Simulation summary

crystal, symmetry, case, functional, change in cell volume [%]
tetragonal perovskite BaTiO3, -, at 4 GPa, DFT-PBEsol, -2.780
smithsonite (ZnCO3), R-3c, at 15 GPa, DFT-PBEsol, -9.093
LuTaO4, No. 115, at 5 GPa, DFT-PBEsol, -2.418
hcp Ru, No. 194, at 10 GPa, DFT-PBEsol, -2.647
ordered Ta0.5Nb0.5Si, No. 166, at 12 GPa, DFT-r2SCAN, -6.331
Nb2VN3, No. 164, at 1.5 GPa, DFT-PBEsol, -0.449
MgGeO3, No. 99, at 1.5 GPa, PBE+D3(BJ), -1.377
GeSi6C7, No. 160, at 1.5 GPa, rev-vdW-DF2, -1.466
ordered Hf0.4Ti0.6O2, No. 166, at 10 GPa, DFT-PBE, -3.707
MgIn2GeO6, No. 187, at 4 GPa, DFT (LDA), -2.203
AgCuNiSn, No. 160, at 20 GPa, DFT-r2SCAN, -11.36
HfZr2GeO8, No. 115, at 2.5 GPa, DFT-PBE, -1.576
Sr2CoVO6, No. 123, at 8 GPa, DFT-PBEsol, -4.089
YNi2B2C, I4/mmm, at 5 GPa, DFT-PBE, -2.503
CrAl3O6, No. 146, at 3 GPa, DFT-PBE, -1.293
ordered Mg0.4Zn0.6O, No. 160, at 6 GPa, DFT-PBE, -4.319
AlB2-type HfB2, No. 191, at 16 GPa, DFT-PBEsol, -5.319
rutile GeO2, -, at 6 GPa, DFT-PBEsol, -2.456
WMoIrO9, No. 99, at 6 GPa, DFT-PBEsol, -2.479
TaVSe5, I4mm, at 0.5 GPa, DFT-PBEsol, -1.098
ordered W0.75Mo0.25Se2, No. 187, at 4 GPa, PBE+D3(BJ), -5.882
RbInZr2O6, I-42m, at 6 GPa, DFT-PBE, -3.713
SrAg2Si2, I4/mmm, at 4 GPa, DFT-PBE, -4.832
chalcopyrite CuInSe2, No. 122, at 1 GPa, DFT-PBEsol, -1.489